First-principles data

[r2SCAN+rVV10] silicon (100) surface, 2×1 dimer reconstruction, with one hydrogen atom on each dimer atom, reaction Si3H8 → SiH(SiH3)2* + H* (opening one of the surface's Si-Si bonds), cell footprint 1.18 nm² (remark: not checked against measurements): ΔE, separated reactants → adsorbed products = -0.43 eV
[r2SCAN+rVV10] Si₄O₅N₂ with an amorphous structure, reaction Si-O + NH3 → Si-NH2 + H-O of one molecule with one Si-O bond, representative scissile bond of 1.61 Å, attacked Si center bearing 3 O and 1 N, departing O 2-fold coordinated by Si with a bond angle of 149° (remark: this method missed its lab check on reaction energies; a learned potential made the glass; other bonds change too): reaction energy relative to the gas-phase molecule and the pristine glass (negative = exothermic) = 1.63 eV
[r2SCAN+rVV10//rev-vdW-DF2] H atom transfer from adsorbed Si₃H₈ to the Si-terminated Mo₃Si(110) surface, leaving SiH₃SiH₂SiH₂* (remark: not checked against measurements; an adsorbate has partly split): reaction energy at infinite separation of the adsorbed species = -0.14 eV
[HSE06-D3(BJ)//r2SCAN+rVV10] GaN(0001), with three F for every four top Ga atoms, etch step *GaF2 + HCl(g) → *GaF2-Cl + H (on 1 N) (HCl splitting its H-Cl bond), simulation cell with a 1.05 nm² cross-section parallel to the surface (remark: not checked against measurements; other bonds change too; the polar slab has an unscreened field): product energy with respect to the separated reactants = -0.73 eV
[RPBE//rev-vdW-DF2] reaction N2H4* + CH3O* → CH3OH* + NH2NH* on N-terminated ε-TaN(10-11) (remark: not checked against measurements): reaction energy at infinite separation of the adsorbed species = 0.24 eV
[r2SCAN+rVV10//rev-vdW-DF2] dissociation of SiHN(C(CH₃)(NCH₃))(CH₃)* into Me-amd* and SiH* on the Ni-terminated δ-Ni₂Si(100) surface (axes b < a < c), Me-amd: N,N'-dimethylacetamidinate (remark: not checked against measurements): reaction energy at infinite separation of the adsorbed species = 0.32 eV
[optB88-vdW//rev-vdW-DF2] reaction of adsorbed H₂O with adsorbed Cl to give adsorbed HCl and OH on silicon-terminated IrSi(011) (lattice constants b < a < c) (remark: not checked against measurements): reaction energy at infinite separation of the adsorbed species = 0.42 eV
[RPBE//r2SCAN+rVV10] (2×1) Ge(100) with Cl on every dimer atom, one each, etch step (*Ge)2GeCl2 + H(g) → (*Ge)GeHCl2 + *Ge• (H• breaking the Ge-Ge back bond; once the site has reacted with 1 Cl2), simulation cell with a 1.28 nm² cross-section parallel to the surface (remark: not checked against measurements; includes the strain of a crowded layer; its electronic state is in doubt): product energy with respect to the separated reactants = -1.83 eV, reaction energy ΔE = E(product) − E(separated reactants), most favorable site found = -1.99 eV
[rev-vdW-DF2] reaction Al(CH3CH(CH2)CH3)(MeCp)* → Al(MeCp)* + CH3CH(CH2)CH3* on Al/Sc-terminated Al3Sc(111) (remark: this method puts whole depositions too far uphill): reaction energy at infinite separation of the adsorbed species = -0.14 eV
[optB88-vdW//r2SCAN+rVV10] amorphous SiO2 with 4.1 OH per nm², reaction O-H* + Mo(MeCp)(CO)2(NO) → O-Mo(CO)2(NO)* + MeCpH (Mo(MeCp)(CO)2(NO) = dicarbonyl(methylcyclopentadienyl)(nitrosyl)molybdenum), 1.45 nm² cell (remark: not checked against measurements; one patch of a glass that a learned potential made; the slab has a lower form): ΔE, separated reactants → adsorbed products = -0.67 eV, net reaction energy with reactants and products at infinite separation = 0.36 eV, energy cost of desorbing the volatile by-product = 1.02 eV
[r2SCAN+rVV10//rev-vdW-DF2] dissociation of Mo((CH₃)₃CN)* into Mo* and (CH₃)₃CN* on Si-terminated Mo₅Si₃(110) (remark: this method puts whole depositions too far uphill): reaction energy at infinite separation of the adsorbed species = 0.43 eV
[HSE06-D3(BJ)//r2SCAN+rVV10] (0001)-oriented 4H-SiC whose topmost Si atoms each carry one OH, reaction O-H* + Ru(EtCp)2 → O-Ru(EtCp)* + EtCpH (Ru(EtCp)2 = bis(ethylcyclopentadienyl)ruthenium), cell footprint 0.98 nm² (remark: not checked against measurements; on the hexagonally stacked one of this polytype's two terraces; the gaseous product is hardly bound there): ΔE, separated reactants → adsorbed products = 1.99 eV